Compound & Symmetry & Theory & Result \\
\hline
MnNiGa2 & P4/mmm & DFT-r2SCAN & volume 13 Å³/atom \\
orthorhombic Na$_2$S$_5$SiTi & #36 & DFT-r2SCAN & energy above hull 41 meV/atom; cohesive energy 4.17 eV/atom; density 2.49 g/cm³ \\
trigonal I$_2$SiY$_2$ & #164 & r2SCAN+rVV10 shifted to the HSE06 gap & refractive index at long wavelengths 3.40; electronic permittivity 11.5; refractive index at 589 nm 2.28; birefringence at long wavelengths 0.884; birefringence at 589 nm 1.406; onset of direct absorption at 1 per μm 0.88 eV \\
orthorhombic Am$_3$SbTe$_2$ & #71 & r2SCAN+rVV10 & energy of formation -1.5 eV/atom \\
triclinic AsBrCsF$_3$ & #2 & DFT-r2SCAN & quadrupole coupling size (As) 179 MHz; highest NQR line (As) 89.5 MHz; field gradient Vzz (Br) -7.97 ×10²¹ V/m²; field gradient's asymmetry (Br) 0.27; quadrupole coupling size (Br) 59.5 MHz; highest NQR line (Br) 30.1 MHz \\
orthorhombic GeRu$_6$Ta$_5$ & #71 & DFT-r2SCAN & field gradient Vzz (Ge) -2.27 ×10²¹ V/m²; field gradient's asymmetry (Ge) 0.21; quadrupole coupling size (Ge) 10.8 MHz; highest NQR line (Ge) 1.79 MHz \\
orthorhombic As$_2$La$_4$O$_3$S$_6$ & #45 & DFT-r2SCAN & field gradient Vzz (As) -18.5 ×10²¹ V/m²; field gradient's asymmetry (As) 0.36; quadrupole coupling size (As) 139 MHz; highest NQR line (As) 71.1 MHz \\
C8H6Br2Cu2N4 & P21/c & r2SCAN+rVV10 & bulk modulus 20 GPa \\
orthorhombic K$_2$P$_2$Pt & #63 & r2SCAN+rVV10 shifted to the HSE06 gap & computed onset above band gap 0.19 eV; onset of direct absorption at 10 per μm 1.68 eV; efficiency of an ideal solar cell 0.5 μm thick by direct absorption 27.8 % \\
orthorhombic AgBSe$_2$ & #33 & DFT-r2SCAN & nearest neighbours (B–Se) 2.07 Å; nearest neighbours (Ag–Se) 2.60 Å \\
triclinic C$_{14}$H$_8$CuN$_6$O$_2$ & #2 & r2SCAN+rVV10 shifted to the HSE06 gap & refractive index at 589 nm (at 46° from a) 1.56; refractive index at 589 nm (at 24° from c) 2.18; refractive index at 589 nm (at 39° from b) 2.37 \\
Sc5NbRu6 & Immm & DFT-r2SCAN & nearest neighbours (Nb–Ru) 2.69 Å; nearest neighbours (Sc–Ru) 2.73 Å \\
monoclinic CaCoO$_{12}$P$_4$ & #15 & r2SCAN+U & electron density of states mass 27 m_e; effective density of conduction states at 300 K 3.4e+21 per cm³; distance to the next conduction band of its spin 1.00 eV; hole density of states mass 16 m_e; effective density of valence states at 300 K 1.5e+21 per cm³; distance to the next valence band of its spin 0.13 eV \\
monoclinic Cl$_5$HNa$_6$ & #12 & DFT-r2SCAN & mean electron mass 1.70 m_e \\
monoclinic La$_3$Ni$_4$Sn$_2$ & #12 & DFT-r2SCAN & reflectance (450 nm) 48 %; reflectance (550 nm) 51 %; reflectance (633 nm) 55 %; reflectance (650 nm) 55 % \\
Ca3LaRh & C2/m & DFT-r2SCAN & elastic constant (C44) 13.1 GPa; elastic constant (C55) 12.5 GPa; elastic constant (C66) 11.3 GPa; elastic constant (C15) 7.2 GPa; elastic constant (C25) -0.4 GPa; elastic constant (C35) 4.6 GPa \\
tetragonal SbTi$_2$V & #131 & DFT-r2SCAN & field gradient Vzz (Ti) 0.41 ×10²¹ V/m²; field gradient's asymmetry (Ti) 0.60; quadrupole coupling size (Ti) 2.42 MHz; highest NQR line (Ti) 0.499 MHz; field gradient Vzz (V) -1.84 ×10²¹ V/m²; field gradient's asymmetry (V) 0.00 \\
tetragonal AgLa$_2$Pd$_2$ & #127 & DFT-r2SCAN & colour CIELAB (L*) 76; colour CIELAB (a*) 2; colour CIELAB (b*) 10; colour CIELAB (C*) 10 \\
monoclinic Cl$_3$CoLi & #11 & DFT-HSE06 & computed band gap 4.5 eV \\
monoclinic CCuNa$_2$O$_7$S & #11 & r2SCAN+U & field gradient Vzz (Na) 0.99 ×10²¹ V/m²; field gradient's asymmetry (Na) 0.94; quadrupole coupling size (Na) 2.50 MHz; highest NQR line (Na) 1.42 MHz; field gradient Vzz (Cu) -17.1 ×10²¹ V/m²; field gradient's asymmetry (Cu) 0.17 \\
orthorhombic CrSiV$_2$ & #40 & DFT-r2SCAN & shear modulus 134 GPa; Young's modulus 336 GPa; Poisson ratio 0.25; density 6.19 g/cm³; hydrostatic bulk modulus 228 GPa; universal anisotropy index 0.06 \\
triclinic Al$_2$B$_{28}$In & #1 & DFT-r2SCAN & resistivity times mean free path along worst axis 247 ×10⁻¹⁶ Ω m² \\
BiPtS & P213 & DFT-r2SCAN & states at the Fermi level per eV per atom of its element (Bi 6s) 0.10; states at the Fermi level per eV per atom of its element (Bi 6p) 0.17; states at the Fermi level per eV per atom of its element (Pt 5d) 0.60; states at the Fermi level per eV per atom of its element (S 3p) 0.45 \\
monoclinic Al$_{11}$IrSr & #12 & DFT-r2SCAN & states at the Fermi level 0.35 per eV per atom \\
Y2Rh2Ag & P4/mbm & DFT-r2SCAN & mean interband ε2 from 800 to 2500 nm 28 \\
Y4RuIr3 & P4/mmm & DFT-r2SCAN & electrons per atom (filled shells, Y 4d) 2.1; band centre from the Fermi level (filled shells, Y 4d) -2.48 eV; electrons per atom (filled shells, Ru 4d) 7.5; band centre from the Fermi level (filled shells, Ru 4d) -1.41 eV; electrons per atom (filled shells, Ir 5d) 8.1; band centre from the Fermi level (filled shells, Ir 5d) -2.46 eV \\
monoclinic BaO$_3$Sn$_2$ & #12 & DFT-HSE06 & computed least direct gap 0.69 eV; computed band gap with spin-orbit coupling 0.67 eV; computed least direct gap with spin-orbit coupling 0.69 eV \\
Rb6AtCl5 & C2/m & DFT-HSE06 & computed least direct gap 4.97 eV; computed band gap with spin-orbit coupling 4.26 eV; computed least direct gap with spin-orbit coupling 4.26 eV \\
trigonal Ge$_3$N$_4$ & #159 & r2SCAN shifted to the HSE06 gap & onset of direct absorption at 1 per μm 4.36 eV; computed onset above band gap 0.56 eV; onset of direct absorption at 10 per μm 5.47 eV; direct absorption at 589 nm 0.00 per μm; efficiency of an ideal solar cell 0.5 μm thick by direct absorption 0.0 % \\
monoclinic Cr$_3$MgO$_9$ & #9 & r2SCAN+U & nearest neighbours (Cr–O) 1.60 Å; nearest neighbours (Mg–O) 2.05 Å \\
monoclinic ErFO$_3$Se & #14 & DFT-r2SCAN & elastic constant (C46) -4.0 GPa \\
tetragonal GeSY & #129 & DFT-r2SCAN & permittivity at 633 nm (ε1) -3.0; permittivity at 633 nm (ε2) 5.0 \\